| crystal | case | functional | remark | log10 of the equilibrium fractional coverage of the molecular (non-dissociated) precursor state at 250 °C, ignoring its reactions |
|---|---|---|---|---|
| amorphous SiO2 with 4.1 OH per nm² | Mo(CO)6 adsorbed on a full inhibitor layer of 1,2,4-triazole (bound by triazole + OH* → C2H2N3* + H2O; 3.4 per nm²), 1.45 nm² cell, gas at 10 Pa | transition-state theory on ωB97M-V//r2SCAN+rVV10 | not checked against measurements; one patch of a glass that a learned potential made; the slab has a lower form; with estimated vibrations | -7.2 |